First-principles data

At the r2SCAN+rVV10 level, Pb-alloyed RP Sr<sub>5</sub>Ti<sub>4</sub>O<sub>13</sub> (2 Sr → Pb per 2 f.u.) (lowest arrangement found, stress-free, space group P-1) (remark: not checked against measurements) shows a largest displacement of O from its ideal site of 0.37 Å.